Calculated properties

Compound	Space group	System	Functional	Result
Cu6SnGe	P-6m2	-	PBEsol	lowest optical phonon frequency at Γ (imaginary shown as negative) 90.09 cm⁻¹; phonon-limited basal-plane resistivity at 300 K 8.744 micro-ohm cm; phonon-induced electrical resistivity in the c direction at 300 K 7.048 micro-ohm cm; electron-phonon coupling constant λ 0.305; electronic mean free path ℓ at 300 K 12.63 nm
Rb2CsKAg4S4	No. 12	+2% biaxial strain in the (100) plane	CHGNet 0.3.0 (machine-learned potential)	lowest optical phonon frequency at Γ (imaginary shown as negative) 31.36 cm⁻¹
Nb2Pd2LiAg	No. 38	-	PBEsol	lowest optical phonon frequency at Γ (imaginary shown as negative) -95.09 cm⁻¹
ZrW2S5Se	No. 8	-	r²SCAN+rVV10	lowest optical phonon frequency at Γ (imaginary shown as negative) 58.51 cm⁻¹
V5Al	Cmmm	at 15 GPa	PET-OMat-S (machine-learned potential)	lowest optical phonon frequency at Γ (imaginary shown as negative) 161.1 cm⁻¹
CaMg2Ag4	No. 139	-	PET-OMAD-S (machine-learned potential)	lowest optical phonon frequency at Γ (imaginary shown as negative) 64.10 cm⁻¹
CdHgZn2S4	No. 8	at 2 GPa	PBEsol	lowest optical phonon frequency at Γ (imaginary shown as negative) 25.16 cm⁻¹
SrTiSb	I4/mmm	-0.5% biaxial strain in the (110) plane	HSE06	lowest optical phonon frequency at Γ (imaginary shown as negative) 82.52 cm⁻¹
Ti2W	I4/mmm	-1.5% biaxial strain in the (001) plane	HISS	lowest optical phonon frequency at Γ (imaginary shown as negative) 177.2 cm⁻¹
Te	No. 148	at 1 GPa	PBEsol	lowest optical phonon frequency at Γ (imaginary shown as negative) 67.22 cm⁻¹
SrAg4Sb2	R-3m	+3% uniaxial strain along [11-20], other dimensions held	PBEsol	lowest optical phonon frequency at Γ (imaginary shown as negative) 32.86 cm⁻¹
InGa3P2Sb2	No. 115	-2% biaxial strain in the (001) plane	PET-MAD-S 1.6 (machine-learned potential)	lowest optical phonon frequency at Γ (imaginary shown as negative) 54.91 cm⁻¹
CaNiSn3	I4mm	-	HSE06	lowest optical phonon frequency at Γ (imaginary shown as negative) 59.55 cm⁻¹
D022 VNi3	No. 139	+1.6% uniaxial strain along [001]	CHGNet 0.3.0 (machine-learned potential)	lowest optical phonon frequency at Γ (imaginary shown as negative) 123.9 cm⁻¹
L12 TiPd3	-	+1% biaxial strain in the (001) plane	HSE06	lowest optical phonon frequency at Γ (imaginary shown as negative) 115.4 cm⁻¹
GaSbAs2	No. 166	on the lattice of GaAlAs2	HSE06	lowest optical phonon frequency at Γ (imaginary shown as negative) 120.9 cm⁻¹